First-principles data

At the r2SCAN+D3(BJ) level, AlB7P8 [Pmm2] shows a lattice parameter a of 3.254 Å, a lattice parameter b of 7.239 Å, a cell parameter along the c axis of 11.49 Å, a ρ of 2.150 g/cc and a ⟨dNN⟩ of 1.868 Å.